Simulation summary

orthorhombic LaNdZr2O7 (Imma, no. 74) by r²SCAN -> average Bader volume of La 18.1 Å^3, average Bader volume of Nd 16.6 Å^3, average Bader volume of Zr 10.1 Å^3, average Bader volume of O 14.4 Å^3
orthorhombic Ta2NiSi (Amm2, no. 38) by r²SCAN -> N(EF) with SOC 0.69 per eV per atom, cohesive energy per atom with spin-orbit coupling (SOC) 6.58 eV atom⁻¹
tetragonal RbK2TaSe4 (I-42m, no. 121) by r²SCAN+rVV10 -> E(VB) − E(VB−1) 0.04 eV
LiTl2UCl6 (P21/c) by r²SCAN+U -> magnitude of ms(U) with SOC 2.60 μB, net spin moment with SOC 2.90 μB per formula unit